DFT results

We ran HSE06 hybrid DFT on neutral H_i in Ba3Se2Po (P-3m1) (24-site supercell, all Δμ = 0 relative to the elemental phases) (remark: doubtful: it includes the strain energy of another functional's geometry) and found that its formation energy is 1.84 eV. We ran r2SCAN+D3(BJ) on Cl_S in WMoSSe3 (Pmm2) (1 in every 8 substituted) and found that its a is 3.279 angstrom, its b lattice parameter is 12.90 angstrom, its cell parameter along the c axis is 5.659 angstrom, its ⟨d⟩ from the doped site to its 3 NNs is 2.548 angstrom and its change in average atomic volume is 0.367 %. When Ge_Al (next to 2 Al, 8 Cu and 2 Ti) in TiNiCu4Al2 (Pmmm) (doped with 25% germanium and biaxially strained by +1% in the (010) plane (tetragonal {100})) is calculated with MS-B86bl, the mean density of states in a window of roughly ±0.4 eV centred on EF is 0.547 states/eV per atom. We ran r2SCAN meta-GGA on Li2InGaS4 (I-4) and found that its formation enthalpy is -1.18 eV per atom. We ran GW (G0W0 from r2SCAN) on As_Sb in InAlPSb (P222_1) (12.5% As-doped) (remark: doubtful: differences from other cells or methods may come from unequal k-meshes, smearings or other settings) and found that its theoretical largest energy gap near the Fermi level is 1.014 eV and its theoretical highest occupied to lowest unoccupied eigenvalue gap is 1.014 eV. We ran HSEsol on Si substituting for Al in Co2FeAl (Fm-3m) (1 in 8) (remark: doubtful) and found that its mean density of states in a window of roughly ±0.4 eV centred on EF is 0.244 states/eV per atom and its spin polarization P close to the Fermi level is 9.55 %. We ran HSE06 hybrid DFT on the (100) surface of Cu3InSe4 (I-42m) (8.4 Å film) and found that its WF is 5.33 eV. When neutral V_Y (14-fold site) in Y4AuAl3 (P4/mmm) (32-site supercell) is calculated with r2SCAN meta-GGA, the avg. 1NN radial relaxation around the defect (+ outward, − inward) is -0.073 angstrom and the largest displacement magnitude among host-lattice atoms is 0.814 angstrom. When CaGa2As2O7 (R32) is calculated with r2SCAN meta-GGA, the a is 5.174 angstrom and the cell parameter along the c axis is 23.59 angstrom. We ran DFT (PBEsol) on the (010) surface of PtNi3Si4 (P21/m) (8.5 Å film) and found that its surface energy is 1.92 J m⁻². We ran r2SCAN meta-GGA on neutral Sc_Pd in ScPdGa5 (P4/mmm) (28-site supercell, all Δμ = 0 relative to the elemental phases) and found that its formation energy is 2.07 eV. We ran r2SCAN meta-GGA on Si substituting for Al in AuAl (I4/mcm) (1 in 16) and found that its a is 8.722 angstrom, its cell parameter along the c axis is 4.785 angstrom, its ⟨d⟩ from the doped site to its 6 NNs is 2.563 angstrom and its change in average atomic volume is -0.668 %. When Ba_Sr (8-fold site) in Sr6Zn5Al (Cmmm) (16.7% Ba-doped) is calculated with HSE06 hybrid DFT, the mean density of states in a window of roughly ±0.4 eV centred on EF is 0.609 states/eV per atom. We ran HSE06 hybrid DFT on Br substituting for O in NiO (Fm-3m) (1 in 16) (remark: not the ground state) and found that its theoretical largest energy gap near the Fermi level is 1.913 eV, its total spin magnetic moment of the cell is 31 μB and its highest spin magnetic moment among all atomic sites is 1.749 μB. In experiments on undoped NiO (NaCl type, Fm-3m), the band gap is 4.0 eV (approximate experimental value). We ran r2SCAN meta-GGA on a (110)-oriented surface of HfV2O6 (C2/m) (12.9 Å thick layer) and found that its surface energy is 0.96 J m⁻². When Nb_Ta (site 2 of 2) in Ta2WMoSe8 (P3m1) (1 in every 6 substituted) is calculated with rVV10, the a is 3.427 angstrom, the cell parameter along the c axis is 26.12 angstrom, the ⟨d⟩ from the doped site to its 6 NNs is 2.625 angstrom and the change in average atomic volume is -0.035 %. We ran HSE06 hybrid DFT on a (110)-oriented surface of TlPS3 (Immm) (20.5 Å thick layer) and found that its mean nearest-neighbour distance is 2.268 angstrom, its film thickness measured between the outermost atomic centers is 18.78 angstrom and its shortest interatomic distance is 1.968 angstrom. We ran HISS on MgBi2Te4 (R-3m) and found that its theoretical band gap is 1.35 eV. When a (110)-oriented surface of CaSc4Ni5 (P4/mmm) (6.7 Å thick layer) is calculated with HSE06 hybrid DFT, the WF is 3.35 eV. When Rb2K2OBr2 (I4/mmm) is calculated with DFT (PBEsol), the bulk modulus B is 16 GPa. When neutral H_i in La2ZnGe (Fm-3m) (32-site supercell, all Δμ = 0 relative to the elemental phases) is calculated with r2SCAN+D3(BJ), the formation energy is -0.16 eV. We ran r2SCAN meta-GGA on Ga_Te in beta-TeO3 (1 in every 8 substituted) and found that its a is 4.929 angstrom, its cell parameter along the c axis is 13.22 angstrom, its ⟨d⟩ from the doped site to its 6 NNs is 1.945 angstrom and its change in average atomic volume is 0.450 %. When Cs5AgBr4 (I4/mmm) is calculated with r2SCAN meta-GGA, the electron effective mass is 0.45 m0. We ran r2SCAN meta-GGA on Pb_Co (12-fold site) in Co2Al5 (P6_3/mmc) (1 in every 8 substituted) and found that its a is 7.820 angstrom, its cell parameter along the c axis is 7.644 angstrom, its ⟨d⟩ from the doped site to its 12 NNs is 2.831 angstrom and its change in average atomic volume is 7.126 %.